DFT results

Q: What does r²SCAN+rVV10 give for the reaction SiHCl(g) + H* → SiH2Cl* (insertion in a surface bond) at a surface C atom at a step's edge on H-covered 4H-SiC(0001) surface with steps one bilayer high (2.62 nm² surface cell) (remark: not checked against measurements)?
A: The precursor-state adsorption energy before reaction (negative = bound) is -0.70 eV and the E_rxn (product vs. separated reactants) is -2.00 eV.

Task: estimate the ωB97M-V//r²SCAN+rVV10 result for the etch step (*Si)2(*SiH)SiH + Br2(g) → (*Si)2SiHBr + *SiHBr (Br2 breaking the Si-Si dimer bond) on Si(100)-(2×1), with one H on each dimer atom (1.18 nm² cell) (remark: not checked against measurements).
Answer: adsorption energy of the unreacted molecule (negative = exothermic) -0.22 eV and product energy with respect to the separated reactants -2.75 eV

Q: What does r²SCAN+rVV10 give for the reaction BCl3 → BCl2* + Cl* (dissociative adsorption) on unpassivated Rh(111) surface (0.99 nm² surface cell) (remark: not checked against measurements; r2SCAN+rVV10's magnetism here may be an artefact)?
A: The precursor-state adsorption energy before reaction (negative = bound) is -1.74 eV, the E_rxn (product vs. separated reactants) is -2.47 eV and the reaction energy at the most stable site found, from separated reactants to product is -2.56 eV.

Task: estimate the RPBE//r²SCAN+rVV10 result for the reaction H2O(g) → OH* + H* (dissociative adsorption; OH goes to the Si atom and H to the Ge atom) at the two atoms of one dimer (bare Si and bare Ge) on clean Si(001)-2×1 (2.36 nm² cell) (remark: not checked against measurements).
Answer: precursor-state adsorption energy before reaction (negative = bound) -0.43 eV and E_rxn (product vs. separated reactants) -1.58 eV

Q: What does r²SCAN+rVV10 give for the reaction SiH3CH3(g) → SiH3* + CH3* (dissociative adsorption) at the two atoms of one dimer (bare Ge and bare Ge) on otherwise H-covered Ge(001)-2×1 (2.56 nm² cell) (remark: not checked against measurements)?
A: The precursor-state adsorption energy before reaction (negative = bound) is -0.49 eV and the E_rxn (product vs. separated reactants) is -1.57 eV.

Task: estimate the HSE06-D3(BJ)//r²SCAN+rVV10 result for the reaction CBr4(g) → CBr3* + Br* (dissociative adsorption; CBr3 goes to the As atom and Br to the Ga atom) at two bonded surface atoms (bare Ga and bare As) on bare GaAs(110) (1.35 nm² surface cell) (remark: not checked against measurements).
Answer: precursor-state adsorption energy before reaction (negative = bound) -0.85 eV and E_rxn (product vs. separated reactants) -2.69 eV

Q: What does RPBE//r²SCAN+rVV10 give for the ligand transfer F* + Al(CH3)3 → CH3* + AlF(CH3)2, which hands CH3 to a top Zr atom (originally bonded to 6 F) on β-ZrF4(100) (1.54 nm² cell) (remark: not checked against measurements)?
A: The adsorption energy of the unreacted molecule (negative = exothermic) is -0.07 eV, the net reaction energy including product desorption, relative to the separated reactants is 0.45 eV, the energy of the adsorbed product state with respect to the separated reactants is -0.22 eV and the reaction energy of the product desorption step is 0.67 eV.

Task: estimate the HSE06-D3(BJ)//r²SCAN+rVV10 result for the reaction SiH3CH3(g) → SiH2CH3* + H* (dissociative adsorption) at the two atoms of one dimer (bare Si and bare Si) on clean Si(001)-2×1 with one As atom just underneath the site (2.36 nm² surface cell) (remark: not checked against measurements; its electronic state is in doubt).
Answer: precursor-state adsorption energy before reaction (negative = bound) -0.70 eV and E_rxn (product vs. separated reactants) -2.24 eV

Task: estimate the HSE06-D3(BJ)//r²SCAN+rVV10 result for the reaction O-Ru(EtCp)* + H2O → O-Ru(OH)* + EtCpH (co-reactant's ligand exchange; following O-H* + Ru(EtCp)(dmpd) → O-Ru(EtCp)* + Hdmpd; the grafted Ru is bonded to one O and one OH of the surface; dmpd = 2,4-dimethylpentadienyl) on α-cristobalite SiO₂(101) with 4.9 Q3 silanols (single Si-OH) per nm² (1.63 nm² surface cell) (remark: not checked against measurements).
Answer: precursor-state adsorption energy before reaction (negative = bound) -0.87 eV, overall reaction energy, from separated reactants to separated products 2.91 eV, pre-desorption reaction energy, from separated reactants to adsorbed products 0.09 eV and E_des (product) 2.82 eV

Q: What does rev-vdW-DF2//r²SCAN+rVV10 give for the etch step CH2F2(g) → CH2F (on 1 Hf and 1 O) + F (on 1 Hf) (CH2F2 breaking its C-F bond) on clean monoclinic HfO₂(1̄11) surface (1.31 nm² surface cell) (remark: not checked against measurements)?
A: The adsorption energy of the unreacted molecule (negative = exothermic) is -0.65 eV and the product energy with respect to the separated reactants is -2.00 eV.

Q: What does RPBE//r²SCAN+rVV10 give for the reaction N-SiH2I* + NH3 → N-SiH2(NH2)* + HI (co-reactant's ligand exchange; following N-H* + SiH2I2 → N-SiH2I* + HI; the grafted Si is bonded to one NH of the surface) on β-Si3N4(0001) with 6.0 NH2 and 6.0 NH per nm² (1.50 nm² cell) (remark: not checked against measurements)?
A: The precursor-state adsorption energy before reaction (negative = bound) is 0.00 eV, the overall reaction energy, from separated reactants to separated products is 0.50 eV, the pre-desorption reaction energy, from separated reactants to adsorbed products is 0.11 eV and the E_des (product) is 0.39 eV.

Task: estimate the r²SCAN+rVV10 result for the etch step SF6(g) → 2 F (each on 1 Si) + SF4 (on 1 Ni), where the SF4 is held only through its F, with no bond from its S to the surface (SF6 breaking its S-F bond) on adsorbate-free NiSi(010) (space group Pnma, shortest lattice parameter b) (1.13 nm² surface cell) (remark: not checked against measurements; the surface is metastable, as it has a lower form).
Answer: adsorption energy of the unreacted molecule (negative = exothermic) -0.26 eV and product energy with respect to the separated reactants -5.11 eV

Q: What does RPBE//r²SCAN+rVV10 give for the reaction Al(CH3)3(g) + H* → Al(CH3)2* + CH4(g) (exchange with a surface group; the molecule's C atom bonds to the surface group's H atom, and the rest of the molecule stays on the surface) at a surface P atom on H-terminated InP(001)-(2×2) (1.39 nm² periodic cell with one H atom on every dimer) (remark: not checked against measurements)?
A: The precursor-state adsorption energy before reaction (negative = bound) is -0.19 eV, the overall reaction energy, from separated reactants to separated products is -0.49 eV, the pre-desorption reaction energy, from separated reactants to adsorbed products is -0.44 eV and the E_des (product) is -0.05 eV.

Q: What does r²SCAN+rVV10 give for the etch step *AlCl + HCl(g) → *AlCl-Cl + H (on 1 O) (HCl splitting its H-Cl bond; once the site has reacted with 1 HCl) on Al₂O₃(0001) (α phase, bare surface) (1.37 nm² surface cell) (remark: not checked against measurements)?
A: The adsorption energy of the unreacted molecule (negative = exothermic) is -0.91 eV and the product energy with respect to the separated reactants is -0.37 eV.

Task: estimate the HSE06-D3(BJ)//r²SCAN+rVV10 result for the etch step (*NH)2(*O)Si(OH) + HF(g) → (*NH)(*O)SiF(OH) + *NH2 (HF breaking the Si-N back bond, with a neighbouring group of the surface as the proton's relay) on NH₂/OH/NH-terminated a-Si₂N₂O (1.7, 3.4 and 3.4 groups/nm², respectively) (Si center, neighbors before reaction O (1.62 Å), O (1.66 Å), N (1.70 Å) and N (1.73 Å), scission of the 1.70 Å bond, 1.18 nm² cell) (remark: not checked against measurements; one patch of a glass that a learned potential made; one site of one small amorphous model; the surface is metastable, as it has a lower form).
Answer: adsorption energy of the pre-reaction complex (negative if exothermic) -0.82 eV and reaction energy from separated reactants to product at the most favorable site found -1.10 eV

Q: What does r²SCAN+rVV10 give for the etch step HBr(g) → Br (on 1 Co and 1 Si) + H (on 1 Co and 1 Si) (HBr breaking its H-Br bond) on clean Si–Co–Si-terminated CoSi₂(111) (1.10 nm² surface cell) (remark: not checked against measurements)?
A: The adsorption energy of the unreacted molecule (negative = exothermic) is -0.23 eV and the product energy with respect to the separated reactants is -1.96 eV.

Q: What does ωB97M-V//r²SCAN+rVV10 give for the reaction O-H* + WF6 → O-WF5* + HF (first ligand exchange) on wurtzite-phase ZnO(0001) ALD starting surface with 5.6 bridging hydroxyls (OH) per nm² (1.08 nm² surface cell) (remark: not checked against measurements; a more strongly bound state lies off this path; other bonds change too; the polar slab has an unscreened field)?
A: The precursor-state adsorption energy before reaction (negative = bound) is -2.96 eV.

Q: What does HSE06-D3(BJ)//r²SCAN+rVV10 give for the ligand transfer F* + AlCl3 → Cl* + AlFCl2, which hands Cl to a top Zr atom (originally bonded to 5 F and 3 O) on fluorinated (1̄11)-oriented slab of monoclinic ZrO₂ with 18.0 × 10¹⁴ fluorine atoms per cm² (1.33 nm² surface cell) (remark: not checked against measurements; the starting site has a lower form; the surface is metastable, as it has a lower form)?
A: The adsorption energy of the unreacted molecule (negative = exothermic) is -1.56 eV, the net reaction energy including product desorption, relative to the separated reactants is 0.12 eV, the energy of the adsorbed product state with respect to the separated reactants is -0.79 eV and the reaction energy of the product desorption step is 0.91 eV.

Q: What does ωB97M-V//r²SCAN+rVV10 give for the reaction Zn(C2H5)2(g) + NH2* → NH(ZnC2H5)* + C2H6(g) (exchange with a surface group; the two bonds swap partners) at a surface Ga atom on otherwise unpassivated GaN(101̄0) surface (adjacent N-H group, surface supercell of 1.32 nm²) (remark: not checked against measurements)?
A: The precursor-state adsorption energy before reaction (negative = bound) is -1.35 eV, the overall reaction energy, from separated reactants to separated products is -1.68 eV, the pre-desorption reaction energy, from separated reactants to adsorbed products is -2.10 eV and the E_des (product) is 0.43 eV.

Task: estimate the ωB97M-V//r²SCAN+rVV10 result for the ligand transfer F* + GeCl4 → Cl* + GeFCl3, which hands Cl to a top Al atom (originally bonded to 5 F) on 5-coordinate surface site on α-AlF₃(011̄2) (1.92 nm² surface cell) (remark: not checked against measurements).
Answer: adsorption energy of the unreacted molecule (negative = exothermic) -0.71 eV and energy of the adsorbed product state with respect to the separated reactants -0.38 eV

Q: What does rev-vdW-DF2//r²SCAN+rVV10 give for the reaction PH3(g) → PH2* + H* (dissociative adsorption; PH2 goes to the Si atom and H to the P atom) at the two atoms of one dimer (bare Si and bare P) on bare silicon (001) wafer surface, 2×1 reconstructed (2.36 nm² surface cell) (remark: not checked against measurements; the adsorbed state is at another site)?
A: The precursor-state adsorption energy before reaction (negative = bound) is -1.06 eV.

Q: What does ωB97M-V//r²SCAN+rVV10 give for the etch step *Sr + *OH + HCl(g) → *Sr-Cl + H2O(g) (HCl turning OH into H2O, with its Cl going to Sr; once the site has reacted with 1 HCl) on (001)-oriented tetragonal SrTiO₃ with a clean SrO-terminated surface (1.21 nm² surface cell) (remark: not checked against measurements)?
A: The adsorption energy of the unreacted molecule (negative = exothermic) is -0.56 eV, the net reaction energy including product desorption, relative to the separated reactants is -0.96 eV, the energy of the adsorbed product state with respect to the separated reactants is -1.99 eV and the reaction energy of the product desorption step is 1.03 eV.